Computed values

the reaction HCl* → Cl* + H* on Ni/Si-terminated NiSi(111) precovered with 6.9 Cl per nm², 1.16 nm² cell by rev-vdW-DF2 -> d(Cl–H) at the transition state for the bond being cleaved 1.64 Å, magnitude of the imaginary frequency at the transition state in the rigid-slab approximation 879 cm^-1, Bader charge on the adsorbate in the transition state (net) -0.23 e, ZPE correction to the forward barrier -0.11 eV